Computed values

| crystal | space group | case | theory | work function [eV] |
|---|---|---|---|---|
| Mo₃Ti₄(110) surface | No. 12 | slab thickness = 8.0 Å | MS-PBEl | 3.33 |
| Ti4CuSi4 | C2/m | (010) surface, 3.6 Å film | LDA | 3.95 |
| GaAu₂Te₃(010) surface | No. 9 | slab thickness = 13.1 Å | r2SCAN+SOC | 5.05 |
| ordered In₀.₈Ga₀.₂Te(010) surface | No. 71 | slab thickness = 6.1 Å | r²SCAN | 4.41 |